{"formula": "(001)-oriented VTaSi surface", "sg": "Pnma", "case": "film 7.8 angstroms in thickness", "xc": "HSE12s", "theoretical band gap [eV]": 0.00}
{"formula": "Ni3Bi2Te2", "sg": "C2/m", "case": "(110) surface, 11.3 Å film", "xc": "DFT-PBEsol", "work function [eV]": 4.39}
{"formula": "(100)-oriented KGeF3 surface", "sg": "P21/m", "case": "film 13.5 angstroms in thickness", "xc": "sX-LDA", "electron affinity [eV]": 1.50}
{"formula": "AlSc5Mg4", "sg": "P4/mmm", "case": "neutral antisite scandium on the aluminum sublattice, 40-site supercell, all Δμ = 0 relative to the elemental phases", "xc": "mBEEF", "remark": "doubtful: it includes the strain energy of another functional's geometry", "formation energy [eV]": 1.52}
{"formula": "W3MoO8", "sg": "Cm", "case": "neutral O vacancy (site 4 of 8), 36-atom cell", "xc": "DFT-r2SCAN", "mean outward shift of the defect site's first shell of neighbours [Å]": -0.522, "largest shift of a host atom [Å]": 0.856}
{"formula": "kesterite Cu2ZnSnSe4", "sg": "I-4", "case": "Na substituting for Sn, 1 in 4", "xc": "DFT (LDA)", "theoretical gap between filled and empty levels [eV]": 0.000}
{"formula": "(100)-oriented Rh2CsAs2 surface", "sg": "I4/mmm", "case": "film 8.0 angstroms in thickness", "xc": "DFT-r2SCAN", "mean distance to the nearest neighbour [Å]": 2.669, "distance between the film's outermost nuclei [Å]": 6.562, "shortest distance between two atoms [Å]": 2.329}
{"formula": "MgSc3S", "sg": "Pm-3m", "xc": "DFT-PBEsol", "density of states within about 0.4 eV of the Fermi level [states/eV per atom]": 0.926}
{"formula": "La3PSe2", "sg": "P-3m1", "case": "neutral interstitial nitrogen atom, periodic cell with 24 atoms", "xc": "DFT-r2SCAN", "largest shift of a host atom [Å]": 0.307}
{"formula": "Sr4AuN2I", "sg": "R-3m", "case": "neutral Sr vacancy (site 2 of 2), 32-atom cell, from the pure elements", "xc": "DFT-HSE06", "remark": "doubtful: it includes the strain energy of another functional's geometry", "formation energy [eV]": 3.91}
{"formula": "(100)-oriented MgRb2HF3 surface", "sg": "Immm", "case": "film 10.1 angstroms in thickness", "xc": "DFT-PBEsol", "theoretical smallest direct gap [eV]": 3.839}
{"formula": "HfBaSe3", "sg": "Cmcm", "case": "neutral interstitial hydrogen atom, 30-site supercell, all Δμ = 0 relative to the elemental phases", "xc": "rMS-RPBEl", "remark": "doubtful: it includes the strain energy of another functional's geometry", "formation energy [eV]": 1.03}
{"formula": "Hf6CoSe2", "sg": "P31m", "case": "Te substituting for Se, 1 in 6", "xc": "DFT (LDA)", "density of states within about 0.4 eV of the Fermi level [states/eV per atom]": 0.641}
{"formula": "AlB2", "sg": "P6/mmm", "case": "gallium dopant on a boron site, substitution level 1/48", "xc": "DFT-PBEsol", "density of states within about 0.4 eV of the Fermi level [states/eV per atom]": 0.127}
{"formula": "MnSe", "sg": "Amm2", "experiment": "MnSe (NaCl type, Fm-3m): band gap = 2.5 eV", "xc": "DFT-r2SCAN", "theoretical widest gap near the Fermi level [eV]": 1.342, "theoretical gap between filled and empty levels [eV]": 1.342}
{"formula": "(100)-oriented matlockite-type TbOCl surface", "case": "film 3.9 angstroms in thickness", "xc": "N12-SX", "largest spin moment on one atom [μB]": 5.885}